Simulation summary

formula	space group	system	functional	remark	result	expt.
monoclinic InAl2As3	Cm	Imm2 ordering	GFN1-xTB (tight binding)	-	volume 22.8 Å^3/atom	-
tetragonal V5Cr4	I4/mmm	-	SevenNet-0 (machine-learned potential)	without LO-TO splitting	top zone-centre optical mode 248 1/cm	-
tetragonal Mn2Ni9Sb	P4/mmm	-	N12	doubtful: it includes the strain energy of another functional's geometry	formation energy per atom -0.16 eV atom⁻¹	-
tetragonal UCuP2	I4/mmm	(001) biaxial strain, ε∥ = +4.5%, ε⊥ = 0	r2SCAN	-	near-Fermi-level density of states (DOS, window half-width ≈ 0.2 eV) 0.709 states/eV per atom; spin polarisation of the electronic states near the Fermi level 69.27 %; largest on-site spin moment 2.040 μ_B	-
orthorhombic YLu2TaO7	Cmcm	-	MACE-MPA-0 (machine-learned potential)	-	formation energy per atom -3.63 eV atom⁻¹	-
monoclinic Sr2CdGeN	P21/m	(001) plane strained biaxially by -1%	LDA	-	computed energy band gap 0.00 eV	-
monoclinic PtV2SnS8	P2/m	-	HSE06+D3(BJ)	-	near-Fermi-level density of states (DOS, window half-width ≈ 0.4 eV) 0.104 states/eV per atom; spin polarisation of the electronic states near the Fermi level 43.02 %; largest on-site spin moment 1.192 μ_B	-
orthorhombic Zr2Nb4FeAs2	Amm2	-	SevenNet-0 (machine-learned potential)	-	Hill shear modulus 32.13 GPa; Hill-averaged Young's modulus 89.78 GPa; Poisson's ratio from the Hill-averaged bulk and shear moduli 0.397; longitudinal wave speed cL in a polycrystal 4.878 km s⁻¹; S-wave velocity of the polycrystalline material 2.017 km s⁻¹; θD^el 260.5 K	-
R-phase BiFeO3	-	(11-20) plane strained biaxially by -2%	PBEsol+SOC	-	net magnetic moment μ 0.00 Bohr magnetons per atom	BiFeO3 (perovskite): saturation moment per atom 0.01 μB (in a saturating field, 5 K, weak ferromagnetism of canted antiferromagnet, epitaxial film, SQUID magnetometry)
hexagonal Sr2LiZn2Sb3	P63/mmc	at 0.5 GPa	B3LYP	doubtful	computed lowest direct bandgap 0.359 eV	-
PbB2SnO6	R-3	-	PBEsol	-	Hill shear modulus 47.84 GPa; Hill-averaged Young's modulus 126.5 GPa; C11 246.2 GPa; C12 94.53 GPa; C13 87.29 GPa	-
trigonal Ir7Pd2	P-31m	lattice parameters set to Ir7Ni2 values	PBEsol	-	nearest-neighbor distance averaged over all atoms 2.637 Å; average of the 12 shortest interatomic distances from the Pd site 2.672 Å	-